amorphous Ga-Zn oxide (Ga:Zn = 2:1), O atom (bonded to 3 Ga; 3.90 Å from the defect) at an O vacancy (charge +2; the missing O was bonded to 3 Ga; nearest metals Ga at 2.7 Å, Ga at 2.7 Å, Ga at 3.3 Å, Zn at 3.3 Å and Ga at 3.3 Å)
functional: r2SCAN
remark: such values missed their lab check; a learned potential made the glass
oxygen-17 quadrupolar coupling C_Q: 5.79 MHz
ηQ: 0.36